V2MoRu3 [P4/mmm] by r2SCAN meta-GGA -> unscreened free-electron (Drude) plasma energy 4.66 eV, minimum unscreened plasma energy over polarizations 2.64 eV, lowest plasmon excitation energy 10.65 eV, opaque-surface solar absorptance α_sol 34 %, visible transmittance T_vis at a film thickness of 10 nm 10 %, energy width ΔE of the hyperbolic window 0.00 eV
Ti4TaC5 [I4/m] by r2SCAN meta-GGA -> unscreened free-electron (Drude) plasma energy 4.93 eV, lowest plasmon excitation energy 11.70 eV, opaque-surface solar absorptance α_sol 52 %, visible transmittance T_vis at a film thickness of 10 nm 26 %, energy width ΔE of the hyperbolic window 0.00 eV, average interband contribution to Im(ε) in the 800–2500 nm range 8.3
fcc thorium by r2SCAN meta-GGA -> unscreened free-electron (Drude) plasma energy 7.31 eV, lowest plasmon excitation energy 12.24 eV, −Re(ε)/Im(ε) at a wavelength of 633 nm 0.55, opaque-surface solar absorptance α_sol 22 %, visible transmittance T_vis at a film thickness of 10 nm 9 %, average interband contribution to Im(ε) in the 800–2500 nm range 62
SrYPt10 [Pmmm] by r2SCAN meta-GGA -> unscreened free-electron (Drude) plasma energy 5.03 eV, minimum unscreened plasma energy over polarizations 4.40 eV, lowest plasmon excitation energy 21.34 eV, −Re(ε)/Im(ε) at a wavelength of 633 nm 0.50, opaque-surface solar absorptance α_sol 32 %, visible transmittance T_vis at a film thickness of 10 nm 22 %
Hf11Ga10 [I4/mmm] by r2SCAN meta-GGA -> unscreened free-electron (Drude) plasma energy 1.37 eV, minimum unscreened plasma energy over polarizations 1.24 eV, lowest plasmon excitation energy 17.12 eV, opaque-surface solar absorptance α_sol 45 %, visible transmittance T_vis at a film thickness of 10 nm 22 %, energy width ΔE of the hyperbolic window 0.00 eV
Ni4Rh4Cu [I4/mmm] by r2SCAN meta-GGA -> unscreened free-electron (Drude) plasma energy 4.70 eV, minimum unscreened plasma energy over polarizations 4.55 eV, −Re(ε)/Im(ε) at a wavelength of 633 nm 0.65, opaque-surface solar absorptance α_sol 27 %, visible transmittance T_vis at a film thickness of 10 nm 15 %, energy width ΔE of the hyperbolic window 0.00 eV
TbCd3 [P6_3/mmc] by r2SCAN meta-GGA -> unscreened free-electron (Drude) plasma energy 4.33 eV, minimum unscreened plasma energy over polarizations 4.19 eV, lowest plasmon excitation energy 10.53 eV, −Re(ε)/Im(ε) at a wavelength of 633 nm 0.62, opaque-surface solar absorptance α_sol 34 %, visible transmittance T_vis at a film thickness of 10 nm 30 %
Hf3Au2Al [Fd-3m] by r2SCAN meta-GGA -> unscreened free-electron (Drude) plasma energy 2.01 eV, lowest plasmon excitation energy 16.02 eV, −Re(ε)/Im(ε) at a wavelength of 633 nm 0.12, opaque-surface solar absorptance α_sol 42 %, visible transmittance T_vis at a film thickness of 10 nm 26 %, average interband contribution to Im(ε) in the 800–2500 nm range 43
Ni4Cu [Immm] by r2SCAN meta-GGA -> unscreened free-electron (Drude) plasma energy 6.28 eV, minimum unscreened plasma energy over polarizations 5.96 eV, lowest plasmon excitation energy 4.98 eV, photon-energy span of the clear window above the plasmon 0.00 eV, −Re(ε)/Im(ε) at a wavelength of 633 nm 0.67, opaque-surface solar absorptance α_sol 27 %
BaPt2Ge2 [C2/c] by r2SCAN meta-GGA -> unscreened free-electron (Drude) plasma energy 2.87 eV, minimum unscreened plasma energy over polarizations 2.48 eV, lowest plasmon excitation energy 12.04 eV, opaque-surface solar absorptance α_sol 49 %, visible transmittance T_vis at a film thickness of 10 nm 34 %, energy width ΔE of the hyperbolic window 0.00 eV
Rh3Ir2Pt [P4/mmm] by r2SCAN meta-GGA -> unscreened free-electron (Drude) plasma energy 8.02 eV, minimum unscreened plasma energy over polarizations 7.12 eV, −Re(ε)/Im(ε) at a wavelength of 633 nm 0.90, opaque-surface solar absorptance α_sol 18 %, visible transmittance T_vis at a film thickness of 10 nm 10 %, energy width ΔE of the hyperbolic window 0.00 eV
Y8GaSe4S3 [R-3m] by r2SCAN meta-GGA -> unscreened free-electron (Drude) plasma energy 3.13 eV, minimum unscreened plasma energy over polarizations 2.50 eV, lowest plasmon excitation energy 16.94 eV, −Re(ε)/Im(ε) at a wavelength of 633 nm 0.37, opaque-surface solar absorptance α_sol 49 %, visible transmittance T_vis at a film thickness of 10 nm 59 %
La6CoIn2C [R-3] by r2SCAN meta-GGA -> unscreened free-electron (Drude) plasma energy 2.27 eV, minimum unscreened plasma energy over polarizations 2.16 eV, lowest plasmon excitation energy 11.05 eV, opaque-surface solar absorptance α_sol 45 %, visible transmittance T_vis at a film thickness of 10 nm 23 %, energy width ΔE of the hyperbolic window 0.00 eV
Sc3MgC [P6_3/mmc] by r2SCAN meta-GGA -> unscreened free-electron (Drude) plasma energy 2.08 eV, minimum unscreened plasma energy over polarizations 1.63 eV, lowest plasmon excitation energy 11.60 eV, opaque-surface solar absorptance α_sol 50 %, visible transmittance T_vis at a film thickness of 10 nm 37 %, energy width ΔE of the hyperbolic window 0.00 eV
Zn4In2Ga5 [C2/m] by r2SCAN meta-GGA -> unscreened free-electron (Drude) plasma energy 6.10 eV, minimum unscreened plasma energy over polarizations 5.65 eV, lowest plasmon excitation energy 12.66 eV, −Re(ε)/Im(ε) at a wavelength of 633 nm 1.1, opaque-surface solar absorptance α_sol 18 %, visible transmittance T_vis at a film thickness of 10 nm 11 %
Zr2CuAs4 [P-4m2] by r2SCAN meta-GGA -> unscreened free-electron (Drude) plasma energy 4.72 eV, minimum unscreened plasma energy over polarizations 1.75 eV, lowest plasmon excitation energy 18.33 eV, −Re(ε)/Im(ε) at a wavelength of 633 nm 0.01, opaque-surface solar absorptance α_sol 43 %, visible transmittance T_vis at a film thickness of 10 nm 22 %
Ca2PtSi3 [Fmmm] by r2SCAN meta-GGA -> unscreened free-electron (Drude) plasma energy 3.21 eV, minimum unscreened plasma energy over polarizations 2.17 eV, lowest plasmon excitation energy 14.97 eV, opaque-surface solar absorptance α_sol 56 %, visible transmittance T_vis at a film thickness of 10 nm 34 %, energy width ΔE of the hyperbolic window 0.00 eV
Ba2PtAu6Zn [C2/m] by r2SCAN meta-GGA -> unscreened free-electron (Drude) plasma energy 3.60 eV, minimum unscreened plasma energy over polarizations 2.84 eV, −Re(ε)/Im(ε) at a wavelength of 633 nm 0.04, opaque-surface solar absorptance α_sol 46 %, visible transmittance T_vis at a film thickness of 10 nm 34 %, energy width ΔE of the hyperbolic window 0.00 eV
Pd8AgZn2 [C2/m] by r2SCAN meta-GGA -> unscreened free-electron (Drude) plasma energy 4.07 eV, minimum unscreened plasma energy over polarizations 3.62 eV, −Re(ε)/Im(ε) at a wavelength of 633 nm 0.52, opaque-surface solar absorptance α_sol 33 %, visible transmittance T_vis at a film thickness of 10 nm 26 %, energy width ΔE of the hyperbolic window 0.00 eV
HfTi2Ga4 [I4/mmm] by r2SCAN meta-GGA -> unscreened free-electron (Drude) plasma energy 3.98 eV, minimum unscreened plasma energy over polarizations 3.34 eV, lowest plasmon excitation energy 16.46 eV, opaque-surface solar absorptance α_sol 48 %, visible transmittance T_vis at a film thickness of 10 nm 25 %, energy width ΔE of the hyperbolic window 0.00 eV
Sr2AgSn6 [Amm2] by r2SCAN meta-GGA -> unscreened free-electron (Drude) plasma energy 4.59 eV, minimum unscreened plasma energy over polarizations 1.51 eV, lowest plasmon excitation energy 12.31 eV, −Re(ε)/Im(ε) at a wavelength of 633 nm 0.23, opaque-surface solar absorptance α_sol 35 %, visible transmittance T_vis at a film thickness of 10 nm 27 %
BaCu12Si6 [R-3m] by r2SCAN meta-GGA -> unscreened free-electron (Drude) plasma energy 3.23 eV, lowest plasmon excitation energy 14.38 eV, −Re(ε)/Im(ε) at a wavelength of 633 nm 0.03, opaque-surface solar absorptance α_sol 41 %, visible transmittance T_vis at a film thickness of 10 nm 26 %, energy width ΔE of the hyperbolic window 0.00 eV
Ba2Ga2Ge [C2/m] by r2SCAN meta-GGA -> unscreened free-electron (Drude) plasma energy 2.36 eV, minimum unscreened plasma energy over polarizations 1.57 eV, lowest plasmon excitation energy 10.63 eV, opaque-surface solar absorptance α_sol 54 %, visible transmittance T_vis at a film thickness of 10 nm 31 %, energy width ΔE of the hyperbolic window 0.00 eV
Zr4C2BiS [P-6m2] by r2SCAN meta-GGA -> unscreened free-electron (Drude) plasma energy 4.28 eV, minimum unscreened plasma energy over polarizations 2.45 eV, lowest plasmon excitation energy 19.06 eV, −Re(ε)/Im(ε) at a wavelength of 633 nm 0.12, opaque-surface solar absorptance α_sol 43 %, visible transmittance T_vis at a film thickness of 10 nm 31 %